r²SCAN+rVV10 run on amorphous SiO2 with a surface OH density of 4.1 nm⁻², reaction O-H* + O-Y(OH)2* → (O)2Y(OH)* + H2O (condensation; following O-H* + YCp3 → O-Y(C5H5)2* + CpH and then O-Y(C5H5)2* + H2O → O-Y(C5H5)(OH)* + CpH and then O-Y(C5H5)(OH)* + H2O → O-Y(OH)2* + CpH; the grafted Y is bonded to two O and one OH of the surface), in-plane supercell area of 1.45 nm² (remark: a surface group had already gained or lost an atom, unlike in the equation; one patch of a glass that a learned potential made; the starting fragment isn't quite the equation's) finished: calculated energy gap of the unreacted thin slab including surface states = 5.18 eV, calculated gap between the highest occupied and lowest unoccupied levels of the thin slab at the transition state (surface states included) = 6.01 eV